{"compound": "the aqueous oxidation of the Si-Si bond of Si(OSiH3)(SiH3)(OH)-SiH3 (a cluster model of silicon with oxygen) by peracetic acid", "system": "3 further explicit waters, etchant at 1 mol/L, an alternative to the lowest path found, one-step oxidation", "method": "r²SCAN-D4/SMD//B3LYP-D4", "remark": "this method missed its lab check", "largest free energy barrier at 25 °C measured from the reactants or any preceding minimum [kJ mol⁻¹]": 45.0}